{"formula": "baddeleyite (ZrO₂)", "case": "Ga_Zr–Hf_Zr complex, charge 0, spin 1/2, about C1 symmetry, nucleus: O with 3 Zr at 2.05 to 2.21 Å, 2.72 Å from the atom with the most spin", "xc": "r2SCAN on HSE06 geometries", "remark": "a lower, rearranged state exists; in a test radical the isotropic part was over 25% off the all-electron value", "a_iso(¹⁷O) [MHz]": -13.7, "electron–nuclear dipolar coupling constant T for ¹⁷O (A∥ = A_iso + 2T) [MHz]": -11.2}
{"formula": "ordered Hf₀.₅Zr₀.₅O₂", "sg": "Pc, No. 7", "case": "F_O–Ga_Hf complex, polar orthorhombic phase, Hf and Zr in alternate (001) planes, charge -1, spin 1/2, on the O site with 2 Hf and 1 Zr at a mean 2.11 Å, about C1 symmetry, nucleus: O with 2 Zr at 2.07 to 2.14 Å and 1 Hf at 2.10 Å, 2.77 Å from the atom with the most spin", "xc": "HSE", "remark": "this charge is never the stable one", "a_iso(¹⁷O) [MHz]": -42.3, "electron–nuclear dipolar coupling constant T for ¹⁷O (A∥ = A_iso + 2T) [MHz]": -3.75, "¹⁷O CQ [MHz]": 1.24, "asymmetry parameter η": 0.85, "∫(ρ↑ − ρ↓) dV over the atom's Voronoi cell [electrons]": 0.051, "local s-channel spin population (PAW-sphere projection) [electrons]": 0.005}
{"formula": "HfSiO₄", "sg": "I4₁/amd, No. 141", "case": "Si_Hf–V_Hf complex, charge 0, spin 1, about C1 symmetry, nucleus: O with 1 Si at 1.62 Å and 2 Hf at 2.12 to 2.34 Å, 5.22 Å from the atom with the most spin", "xc": "HSE", "a_iso(¹⁷O) [MHz]": -3.07, "electron–nuclear dipolar coupling constant T for ¹⁷O (A∥ = A_iso + 2T) [MHz]": -2.61, "¹⁷O CQ [MHz]": 3.32, "asymmetry parameter η": 0.73, "∫(ρ↑ − ρ↓) dV over the atom's Voronoi cell [electrons]": 0.027, "local s-channel spin population (PAW-sphere projection) [electrons]": 0.001}
{"formula": "HfO₂", "sg": "Pca2₁, No. 29", "case": "Mg_Hf–V_O complex, charge +1, spin 1/2, on the O site with 3 Hf at a mean 2.10 Å, about C1 symmetry, nucleus: O with 2 Hf at 2.14 to 2.24 Å and 1 Mg at 2.24 Å, with the most spin", "xc": "PBEsol on HSE06 geometries", "remark": "this charge is never the stable one; the electron may be partly the host's own", "a_iso(¹⁷O) [MHz]": -24.1, "electron–nuclear dipolar coupling constant T for ¹⁷O (A∥ = A_iso + 2T) [MHz]": -89.2, "¹⁷O CQ [MHz]": -9.36, "∫(ρ↑ − ρ↓) dV over the atom's Voronoi cell [electrons]": 0.600}
{"formula": "anatase TiO₂", "case": "F_O–N_O complex, charge +1, spin 1/2, about Cs symmetry, nucleus: O with 3 Ti at 1.81 to 2.06 Å, 2.55 Å from the atom with the most spin", "xc": "PBEsol on HSE06 geometries", "remark": "this charge is never the stable one", "a_iso(¹⁷O) [MHz]": -0.71, "electron–nuclear dipolar coupling constant T for ¹⁷O (A∥ = A_iso + 2T) [MHz]": -2.07, "¹⁷O CQ [MHz]": 0.51, "∫(ρ↑ − ρ↓) dV over the atom's Voronoi cell [electrons]": 0.014}
{"formula": "α-quartz GeO2", "sg": "P3121", "case": "Al on Ge's site next to F on O's site, charge +1, spin 1/2, about C1 symmetry, nucleus: O with 1 Al at 1.68 Å and 1 Ge at 1.73 Å, 2.77 Å from the atom with the most spin", "xc": "r2SCAN on HSE06 geometries", "remark": "HSE06, which gave the structure, may spread the hole too far; in a test radical the isotropic part was over 25% off the all-electron value", "a_iso(¹⁷O) [MHz]": -9.96, "electron–nuclear dipolar coupling constant T for ¹⁷O (A∥ = A_iso + 2T) [MHz]": -17.0}
{"formula": "α-Al₂O₃", "case": "point defect Ca_Al, charge +2, spin 3/2, about C3 symmetry, nucleus: O with 4 Al at 1.88 to 2.13 Å and 1 O at 2.14 Å, with the most spin, mean of 3 alike", "xc": "PBEsol on HSE06 geometries", "remark": "the ground state is unsure", "a_iso(¹⁷O) [MHz]": -11.3, "electron–nuclear dipolar coupling constant T for ¹⁷O (A∥ = A_iso + 2T) [MHz]": -19.9, "¹⁷O CQ [MHz]": -5.86, "∫(ρ↑ − ρ↓) dV over the atom's Voronoi cell [electrons]": 0.373}
{"formula": "monoclinic Ga₂O₃", "case": "Mg_Ga–Mg_Ga complex, charge +1, spin 3/2, on the Ga site with 6 O at a mean 2.00 Å and the Ga site with 6 O at a mean 2.00 Å, about C1 symmetry, nucleus: O with 3 Ga at 1.89 to 2.01 Å, 4.05 Å from the atom with the most spin", "xc": "PBEsol on HSE06 geometries", "a_iso(¹⁷O) [MHz]": -11.3, "electron–nuclear dipolar coupling constant T for ¹⁷O (A∥ = A_iso + 2T) [MHz]": -14.5, "¹⁷O CQ [MHz]": -0.24, "∫(ρ↑ − ρ↓) dV over the atom's Voronoi cell [electrons]": 0.279}
{"formula": "cubic In₂O₃", "case": "point defect Mo_In, charge +1, spin 1, on the In site with 6 O at a mean 2.19 Å, about C2 symmetry, nucleus: O with 1 Mo at 2.01 Å and 3 In at 2.24 to 2.30 Å, 2.01 Å from the atom with the most spin, mean of 2 alike", "xc": "DD-PBE0 on HSE06 geometries", "a_iso(¹⁷O) [MHz]": 1.12, "electron–nuclear dipolar coupling constant T for ¹⁷O (A∥ = A_iso + 2T) [MHz]": -2.77, "∫(ρ↑ − ρ↓) dV over the atom's Voronoi cell [electrons]": 0.043}
{"formula": "ZrSiO4", "sg": "I41/amd", "case": "interstitial H, charge 0, spin 1/2, about C1 symmetry, nucleus: O with 1 Si at 1.61 Å and 2 Zr at 2.19 Å, 2.19 Å from the atom with the most spin", "xc": "HSE", "remark": "this charge is never the stable one", "a_iso(¹⁷O) [MHz]": 5.32, "electron–nuclear dipolar coupling constant T for ¹⁷O (A∥ = A_iso + 2T) [MHz]": -2.24, "∫(ρ↑ − ρ↓) dV over the atom's Voronoi cell [electrons]": 0.046, "local s-channel spin population (PAW-sphere projection) [electrons]": -0.001, "spin-up minus spin-down p occupation in the atom's PAW sphere [electrons]": 0.003}
{"formula": "quartz (SiO₂)", "sg": "P3₂21, No. 154", "case": "point defect Irᵢ, charge 0, spin 1/2, about C1 symmetry, nucleus: O with 2 Si at 1.61 Å, 3.35 Å from the atom with the most spin", "xc": "HSE", "a_iso(¹⁷O) [MHz]": -2.85, "electron–nuclear dipolar coupling constant T for ¹⁷O (A∥ = A_iso + 2T) [MHz]": -0.49, "¹⁷O CQ [MHz]": -5.20, "asymmetry parameter η": 0.19, "∫(ρ↑ − ρ↓) dV over the atom's Voronoi cell [electrons]": 0.002, "spin-up minus spin-down p occupation in the atom's PAW sphere [electrons]": 0.001}
{"formula": "zincite (ZnO)", "case": "K on Zn's site, charge 0, spin 1/2, about Cs symmetry, nucleus: O with 3 Zn at 2.04 to 2.07 Å and 1 K at 2.39 Å, with the most spin", "xc": "PBEsol on HSE06 geometries", "remark": "another electronic state than HSE06's", "a_iso(¹⁷O) [MHz]": -14.5, "electron–nuclear dipolar coupling constant T for ¹⁷O (A∥ = A_iso + 2T) [MHz]": -40.7, "¹⁷O CQ [MHz]": -1.02, "∫(ρ↑ − ρ↓) dV over the atom's Voronoi cell [electrons]": 0.287}